Formula; System; Theory; Remark; Result
amorphous SiO2 (densified); one Ar atom, most stable site in a single supercell, center 2.99 Å from the nearest unperturbed host atom, shortest guest–host distance d(Ar–O) = 3.03 Å; r2SCAN on r2SCAN+rVV10 geometries; "not checked against measurements; the glass is a bond-switching model"; E(host + dissolved gas) − E(host) − E(free gas) 0.09 eV
zinc blende GaN with B on 6.25% of the cation sites; stress-free, one quasi-random Ga45B3N48 cell; r2SCAN+rVV10; -; "average Bader charge of Ga 1.65 e; average Bader charge of B 2.19 e; average Bader charge of N -1.69 e"